Ir₂VTaO₈ (space group Immm) by N12 => net magnetic moment μ 0.00 μB per atom
SnPb₅S₅Te (space group P3m1) by PBEsol => enthalpy of formation -0.44 eV atom⁻¹
CaSbNO2 (space group Ima2) by PBEsol (remark: without LO-TO splitting) => top zone-centre optical mode 838 1/cm
RbScGeBr3Cl3 (space group P1) by HSE06 => theoretical energy gap 4.09 eV